compound  space group  case  functional  remark  result
Cu$_{2}$LiS$_{4}$Sb  I$\bar{4}$2m  -  PET-MAD-S 1.6 (machine-learned potential)  -  isotropic shear modulus μ (Hill approximation) 23.42 GPa; VRH-averaged elastic modulus E 61.75 GPa; stiffness matrix element C11 72.81 GPa; stiffness matrix element C12 45.41 GPa; stiffness matrix element C13 48.66 GPa; stiffness matrix element C33 80.54 GPa
GePbSn$_{2}$  P$\bar{6}$m2  -  PET-OMAD-S (machine-learned potential)  -  isotropic shear modulus μ (Hill approximation) 15.85 GPa; VRH-averaged elastic modulus E 42.00 GPa; stiffness matrix element C11 61.06 GPa; stiffness matrix element C12 31.26 GPa; stiffness matrix element C13 25.91 GPa; stiffness matrix element C33 72.36 GPa
Hg$_{2}$NaSb$_{2}$Tl  P$\bar{3}$m1  -  MACE-MPA-0+D3(BJ) (machine-learned potential)  -  isotropic shear modulus μ (Hill approximation) 13.44 GPa; VRH-averaged elastic modulus E 34.98 GPa; stiffness matrix element C11 68.45 GPa; stiffness matrix element C12 34.93 GPa; stiffness matrix element C13 22.26 GPa; stiffness matrix element C33 23.39 GPa
Cl$_{2}$F$_{2}$KV  P4/mmm  -  MACE-MPA-0 (machine-learned potential)  -  isotropic shear modulus μ (Hill approximation) 22.40 GPa; VRH-averaged elastic modulus E 57.88 GPa; stiffness matrix element C11 131.5 GPa; stiffness matrix element C12 15.50 GPa; stiffness matrix element C13 14.48 GPa; stiffness matrix element C33 77.97 GPa
NiCd3  Pm-3m  -  PET-OMat-S (machine-learned potential)  -  isotropic shear modulus μ (Hill approximation) 15.53 GPa; VRH-averaged elastic modulus E 44.07 GPa; stiffness matrix element C11 95.25 GPa; stiffness matrix element C12 88.68 GPa; stiffness matrix element C44 37.47 GPa; VRH Poisson's ratio 0.419
Dy$_{4}$Se$_{3}$Si  I4/mmm  -  PET-OMat-S (machine-learned potential)  -  isotropic shear modulus μ (Hill approximation) 41.95 GPa; VRH-averaged elastic modulus E 105.9 GPa; stiffness matrix element C11 191.3 GPa; stiffness matrix element C12 19.00 GPa; stiffness matrix element C13 19.50 GPa; stiffness matrix element C33 171.0 GPa
ordered SrMgSi$_{0.5}$Sn$_{0.5}$  P2$_{1}$/m  -  PET-OMAD-S (machine-learned potential)  -  isotropic shear modulus μ (Hill approximation) 26.86 GPa; VRH-averaged elastic modulus E 65.15 GPa; VRH Poisson's ratio 0.213; longitudinal acoustic velocity (polycrystalline average) 4.419 km s⁻¹; speed of sound (shear waves, polycrystal) 2.669 km s⁻¹; elastic-constant Debye temperature T$_{D}$ 292.1 K
Mg5ZnSSe5  R3  -  PET-OMAD-S (machine-learned potential)  -  isotropic shear modulus μ (Hill approximation) 15.06 GPa; VRH-averaged elastic modulus E 41.08 GPa; stiffness matrix element C11 72.23 GPa; stiffness matrix element C12 43.95 GPa; stiffness matrix element C13 36.89 GPa; stiffness matrix element C33 72.95 GPa
SrRuS3  Pnma  -  r²SCAN  doubtful  isotropic shear modulus μ (Hill approximation) 34.51 GPa; VRH-averaged elastic modulus E 91.04 GPa; VRH Poisson's ratio 0.319; longitudinal acoustic velocity (polycrystalline average) 5.274 km s⁻¹; speed of sound (shear waves, polycrystal) 2.719 km s⁻¹; elastic-constant Debye temperature T$_{D}$ 332.5 K
ordered AlAs$_{0.875}$Sb$_{0.125}$  R3  -  MACE-MPA-0+D3(BJ) (machine-learned potential)  -  isotropic shear modulus μ (Hill approximation) 34.25 GPa; VRH-averaged elastic modulus E 88.13 GPa; stiffness matrix element C11 116.4 GPa; stiffness matrix element C12 45.04 GPa; stiffness matrix element C13 45.34 GPa; stiffness matrix element C33 115.4 GPa
Ta2Ir5RuAl4  I4/mmm  -  MACE-MPA-0 (machine-learned potential)  -  isotropic shear modulus μ (Hill approximation) 127.3 GPa; VRH-averaged elastic modulus E 328.6 GPa; stiffness matrix element C11 422.4 GPa; stiffness matrix element C12 190.2 GPa; stiffness matrix element C13 186.3 GPa; stiffness matrix element C33 380.3 GPa
AuPd$_{2}$Tl  Pm$\bar{3}$m  -  PET-MAD-S 1.6 (machine-learned potential)  -  isotropic shear modulus μ (Hill approximation) 14.53 GPa; VRH-averaged elastic modulus E 41.93 GPa; maximum zone-centre vibrational frequency of the computational cell 157.7 cm⁻¹; energy relative to the Fm$\bar{3}$m ordering 58.78 meV per atom; VRH Poisson's ratio 0.442
ytterbium dibromide  Pnnm  -  r²SCAN  4f levels left out  isotropic shear modulus μ (Hill approximation) 13.84 GPa; VRH-averaged elastic modulus E 35.07 GPa; VRH Poisson's ratio 0.267; longitudinal acoustic velocity (polycrystalline average) 2.733 km s⁻¹; speed of sound (shear waves, polycrystal) 1.540 km s⁻¹
CoGeIrMn  F$\bar{4}$3m  -  PET-OMat-S (machine-learned potential)  -  isotropic shear modulus μ (Hill approximation) 68.11 GPa; VRH-averaged elastic modulus E 182.2 GPa; stiffness matrix element C11 243.2 GPa; stiffness matrix element C12 158.1 GPa; stiffness matrix element C44 93.38 GPa; VRH Poisson's ratio 0.337
Cd$_{5}$Sc$_{4}$Zr  P4/mmm  -  PET-OMAD-S (machine-learned potential)  -  isotropic shear modulus μ (Hill approximation) 28.54 GPa; VRH-averaged elastic modulus E 75.93 GPa; stiffness matrix element C11 87.51 GPa; stiffness matrix element C12 66.70 GPa; stiffness matrix element C13 69.11 GPa; stiffness matrix element C33 87.19 GPa
FePd  Pmma  -  MACE-MPA-0 (machine-learned potential)  -  isotropic shear modulus μ (Hill approximation) 47.61 GPa; VRH-averaged elastic modulus E 130.1 GPa; VRH Poisson's ratio 0.366; longitudinal acoustic velocity (polycrystalline average) 4.840 km s⁻¹; speed of sound (shear waves, polycrystal) 2.224 km s⁻¹; elastic-constant Debye temperature T$_{D}$ 309.6 K
BaFSe$_{2}$Y  P4/mmm  -  PET-MAD-S 1.6+D3(BJ) (machine-learned potential)  -  isotropic shear modulus μ (Hill approximation) 33.22 GPa; VRH-averaged elastic modulus E 83.89 GPa; stiffness matrix element C11 126.8 GPa; stiffness matrix element C12 29.60 GPa; stiffness matrix element C13 15.05 GPa; stiffness matrix element C33 157.6 GPa
GaAl4N2As3  I-4m2  on the lattice of InAl4N2As3  PBEsol  -  isotropic shear modulus μ (Hill approximation) 47.09 GPa; VRH-averaged elastic modulus E 118.9 GPa; stiffness matrix element C11 145.0 GPa; stiffness matrix element C12 58.27 GPa; stiffness matrix element C13 62.38 GPa; stiffness matrix element C33 103.9 GPa
ZrRuFeGe  F-43m  -  MACE-MPA-0 (machine-learned potential)  -  isotropic shear modulus μ (Hill approximation) 79.42 GPa; VRH-averaged elastic modulus E 209.8 GPa; stiffness matrix element C11 294.7 GPa; stiffness matrix element C12 145.2 GPa; stiffness matrix element C44 82.70 GPa; VRH Poisson's ratio 0.321
FeInY$_{3}$  Pm$\bar{3}$m  -  PET-OMat-S (machine-learned potential)  -  isotropic shear modulus μ (Hill approximation) 16.32 GPa; VRH-averaged elastic modulus E 44.12 GPa; stiffness matrix element C11 83.63 GPa; stiffness matrix element C12 32.70 GPa; stiffness matrix element C44 12.02 GPa; VRH Poisson's ratio 0.352
ZnRhTe  F-43m  on the lattice of MnRhTe  SevenNet-l3i5 (machine-learned potential)  -  isotropic shear modulus μ (Hill approximation) 22.90 GPa; VRH-averaged elastic modulus E 63.99 GPa; stiffness matrix element C11 127.9 GPa; stiffness matrix element C12 91.45 GPa; stiffness matrix element C44 26.68 GPa; VRH Poisson's ratio 0.397
NiPd$_{5}$  C2/m  -  EAM (force field)  -  isotropic shear modulus μ (Hill approximation) 51.96 GPa; VRH-averaged elastic modulus E 142.9 GPa; VRH Poisson's ratio 0.375; longitudinal acoustic velocity (polycrystalline average) 4.758 km s⁻¹; speed of sound (shear waves, polycrystal) 2.128 km s⁻¹; elastic-constant Debye temperature T$_{D}$ 294.8 K
Fe$_{3}$Pd$_{4}$  R3  -  EAM (force field)  -  isotropic shear modulus μ (Hill approximation) 50.83 GPa; VRH-averaged elastic modulus E 139.7 GPa; stiffness matrix element C11 276.3 GPa; stiffness matrix element C12 148.7 GPa; stiffness matrix element C13 128.4 GPa; stiffness matrix element C33 294.2 GPa
Ag$_{3}$Ga$_{2}$Te$_{6}$Tl  I$\bar{4}$  -  PBEsol  -  isotropic shear modulus μ (Hill approximation) 15.62 GPa; VRH-averaged elastic modulus E 42.06 GPa; stiffness matrix element C11 59.20 GPa; stiffness matrix element C12 39.58 GPa; stiffness matrix element C13 39.00 GPa; stiffness matrix element C33 57.04 GPa